When a neutral Mo vacancy (site 2 of 3) in NbMo3Se6Te2 in P3m1 (36-atom cell, from the pure elements) is calculated with MS-B86bl (remark: doubtful: it includes the strain energy of another functional's geometry), the defect formation energy is 4.0 eV. When a neutral Ag vacancy in K₄AgAuP₂ in C2/m, monoclinic (32-atom supercell, elemental reference states) is calculated with hybrid DFT (HSE06) (remark: doubtful: it includes the strain energy of another functional's geometry), the defect formation energy is 1.5 eV. We ran DFT (r2SCAN) on a neutral Co vacancy in CoNi₂ in Immm, orthorhombic (27-atom supercell, Ni-rich conditions) and found that its defect formation energy is 1.9 eV. When a neutral Ti vacancy (site 2 of 2) in HfTi₄C₅ in C2/m, monoclinic (30-atom supercell, elemental reference states) is calculated with DFT (LDA) (remark: doubtful: it includes the strain energy of another functional's geometry), the defect formation energy is 9.4 eV. When a neutral Se-on-S antisite in KBiSSe in R3m (28-atom cell, from the pure elements) is calculated with SG4 (remark: doubtful: it includes the strain energy of another functional's geometry), the defect formation energy is 0.0 eV. We ran hybrid DFT (HSE06) on neutral antisite Te on the S sublattice (site 1 of 2) in Pb₈S₄Se₃Te in P1̄, triclinic (32-atom supercell, elemental reference states) (remark: doubtful: it includes the strain energy of another functional's geometry) and found that its defect formation energy is 0.4 eV. When a neutral Zn vacancy (4-fold site) in Sr₂Ag₄Zn₃In in P4̄m2, tetragonal (30-atom supercell, elemental reference states) is calculated with DFT (r2SCAN), the defect formation energy is 0.7 eV. When a neutral Ta vacancy (site 1 of 2) in TaNbC₂ in P2/m, monoclinic (24-atom supercell, elemental reference states) is calculated with DFT (r2SCAN), the defect formation energy is 4.5 eV. We ran DFT-PBEsol on a neutral Mg vacancy (site 2 of 3) in Mg₃CdZn₂S₆ in Cm, monoclinic (36-atom supercell, elemental reference states) and found that its defect formation energy is 5.9 eV. We ran DFT-PBEsol on the neutral Y self-interstitial in CaYZn₄ in Immm, orthorhombic (24-atom supercell, elemental reference states) and found that its defect formation energy is 2.1 eV. We ran DFT (r2SCAN) on a neutral N interstitial in SrMg2Zn2 in I4/mmm (25-atom cell, from the pure elements) and found that its defect formation energy is -0.9 eV. We ran MACE-MPA-0 (machine-learned potential) on a neutral O vacancy (site 3 of 4) in Hf₂TiSiO₈ in Cmm2, orthorhombic (24-atom supercell, elemental reference states) and found that its defect formation energy is 5.4 eV.